Compound  System  Method  Remark  Arrhenius activation energy of molecular desorption (250 °C) [eV]  Log10 of the rate constant of molecular desorption in s⁻¹ (150 °C)  Log10 of the rate constant of molecular desorption in s⁻¹ (250 °C)  Log10 of the rate constant of molecular desorption in s⁻¹ (350 °C)
amorphous HfO2 with 6.7 OH per nm²  (cyclopentadienyl)tris(dimethylamido)hafnium adsorbed on a full inhibitor layer of ethanol (bound by EtOH + OH* → C2H5O* + H2O; 5.9 per nm²), less one molecule per cell,, 1.19 nm² cell  transition-state theory on optB88-vdW//r2SCAN+rVV10  not checked against measurements; one patch of a glass that a learned potential made; with estimated vibrations  1.09  6.1  8.6  10.3